PET-MAD-S 1.6 (machine-learned potential) predicts that Te substituting for Sb (site 2 of 3) in Ga3AlAsSb3 in P1 (1 in 12) has a substitutional energy of -0.18 eV.
r²SCAN+rVV10 gives a substitutional Zn impurity at the Al site (Zn_Al) in Ag4 Al1 Mg3 in No. 166 (1-in-4 replacement) a substitutional energy of 0.17 eV.